At the r²SCAN level, substitutional Pt on the Ti site at the maximum of the generalized stacking fault energy (GSFE) curve for 1/3[-12-10] slip on the (10-10) plane in Ti (space group P63/mmc) (remark: this method probably overstates the magnetism) shows a d_NN(Pt), site closest to fault plane of 2.517 Å and a shortest bond length of Pt in the bulk-like region away from the fault of 2.817 Å. At the r²SCAN level, an extra Pt atom in hydrogenated amorphous silicon nitride (SiN:H) with 20% H (charge +3, mean over cells' lowest sites) (remark: this method missed its lab check; the glass is a bond-switching model; charge or spin leaves the guest in some cells; the guest binds to a flaw of the glass in some cells) shows a shortest interatomic distance from Pt of 1.71 Å.